First-principles data

With GW (G₀W₀@r²SCAN), we obtain for Ta2O5 (space group Pmmn) a computed energy gap of 3.9 eV. Experimentally, Ta2O5 (phase not stated) has a band gap of 3.9 eV.
Calculations on Ca8Cu3Ag (space group P422) with DFT (r2SCAN) yield an atomic volume of 29 Å^3/atom.
With DFT (r2SCAN), we obtain for rhombohedral VFe4AlSi2 (space group R-3m) (ε_biax = -0.75% in the (10-10) plane) a strain energy of 2.122 meV/atom and a mean biaxial stress (tension positive) of -4.306 GPa.
With DFT (PBEsol), we obtain for ScV3Ru4 (space group P4/mmm) a length of lattice vector a of 4.256 Å, a lattice constant c of 6.049 Å, a theoretical density of 9.123 g/cc and a mean nearest-neighbour (NN) spacing of 2.598 Å.
With DFT (r2SCAN), we obtain for tetragonal VCo3Al2 (space group P4/mmm) a magnetization M of 0.4 μ_B/atom.
With DFT (r2SCAN), we obtain for hexagonal Sc4InN2S (space group P-6m2) an atomic volume of 16 Å^3/atom.
With DFT (r2SCAN), we obtain for TaP2 (space group C2/m) a formation energy per atom of -0.8 eV/atom.
Calculations on Pt5Au (space group P4/mmm) (+2.4% biaxial strain in the (001) plane) with DFT (LDA) yield a lowest optical-branch frequency at the BZ center (negative for an imaginary mode) of 58.18 cm⁻¹.
Calculations on trigonal Zr2HfC2N (space group P-3m1) with DFT (PBEsol) yield a lowest optical-branch frequency at the BZ center (negative for an imaginary mode) of 142.8 cm⁻¹, a phonon-induced electrical resistivity parallel to the basal plane at room temperature of 9.945 μΩ-cm, a ρ_ph(300 K) along c of 14.29 μΩ-cm, an EPC constant λ of 0.300 and an electronic mean free path ℓ at room temperature of 14.44 nm.
Calculations on rhombohedral platinum(IV) sulfide (space group R-3m) ((0001) in-plane biaxial strain of -3.6%, no out-of-plane cell relaxation) with GFN1-xTB (tight binding) (remark: doubtful: it relaxed to a cell whose proportions differ from the given one's by over 8%) yield a strain energy of 23.89 meV/atom and a mean biaxial stress (tension positive) of -6.426 GPa.
With MACE-MPA-0 (machine-learned potential), we obtain for Cs2KCo3Se6 (space group C2/m) (-2.4% biaxial strain in the (100) plane) an atomic volume of 23 Å^3/atom.
With optB88-vdW, we obtain for trigonal RbGeSbBr6 (space group P312) (remark: doubtful: it relaxed to a cell whose proportions differ from the given one's by over 8%) a formation energy per atom of -1.2 eV/atom.